Computed values

Cu2CdGeSe3S (space group Cm)
functional: MACE-MPA-0 (machine-learned potential)
volume: 23 Å³ per atom

ZrAuIn (space group F-43m)
functional: DFT-r2SCAN
formation energy: -0.6 eV per atom

YNiCu (space group Pmma), neutral Y vacancy, 24-atom cell, from the pure elements
functional: DFT-HSE06
remark: doubtful: it includes the strain energy of another functional's geometry
formation energy: 3.7 eV

ScCoC2, (100) film, about 12 Å thick, with Ir for the outermost Co
functional: HISS
density of states within about 0.2 eV of the Fermi level: 0.176 states/eV per atom

EuCd2Sb2 (space group P-3m1), (10-11) facet, film thickness 10.7 Å
functional: DFT-r2SCAN
ionization energy: 3.5 eV

Cu2ZnGeS2Se2 (space group P1)
functional: DFT-HSE06
volume: 20 Å³ per atom

Sc4Cu3AgO8 (space group R-3m)
functional: DFT-PBEsol
energy of mixing from ScCuO2 and ScAgO2 in the R-3m structure: 12.31 meV/atom
hole mass (harmonic mean over directions): 0.905 m_e

Pb4O2SBr2 (space group C2/m), free-standing 2D crystal, 1-layer slab
functional: vdW-DF-cx
hole mass (harmonic mean over directions): 0.584 m_e

ordered NbPd2In0.5Ga0.5 (space group Pmmm), Zn substitutional on Pd, 1 in every 16 substituted
functional: SOGGA
density of states within about 0.4 eV of the Fermi level: 0.656 states/eV per atom

CuIn (space group I4/m), (100) facet, film thickness 9.4 Å
functional: DFT-PBEsol
work function: 4.1 eV

NaSmTe2 (space group R-3m)
functional: PET-OMat-S (machine-learned potential)
volume: 33 Å³ per atom

BaRhTeO6 (space group P312)
functional: DFT-PBEsol
lowest optical phonon at the zone centre (negative if imaginary): 90.10 cm⁻¹